{"formula": "SrCa3Te4", "sg": "Cmmm", "case": "Li on Ca's site, site 4f at 0.25 0.25 0.5", "xc": "HSE06 hybrid DFT", "remark": "further charges may be stable", "trap level E_t − E_v (0/−1) [eV]": 0.05, "trap depth E_c − E_t (0/−1) [eV]": 2.26}
{"formula": "double perovskite GeLa2MgO6", "case": "Mg-site vacancy (VMg)", "xc": "HSE06 hybrid DFT", "remark": "further charges may be stable", "trap level E_t − E_v (+4/+2) [eV]": 0.55, "trap depth E_c − E_t (+4/+2) [eV]": 5.44, "trap level E_t − E_v (+2/−2) [eV]": 1.10, "trap depth E_c − E_t (+2/−2) [eV]": 4.89}